MnCu2Zn6 (C2/m) by vdW-DF-cx (remark: not the ground state) → density of states within about 0.2 eV of the Fermi level 0.422 states/eV per atom, spin polarisation near the Fermi level -34.84 %, largest spin moment on one atom 3.172 μB
WCoPt2 (I4/mmm), (100) surface plane, d_slab = 7.5 Å by DFT-LDA → density of states within about 0.2 eV of the Fermi level 1.238 states/eV per atom, spin polarisation near the Fermi level -42.30 %, largest spin moment on one atom 1.448 μB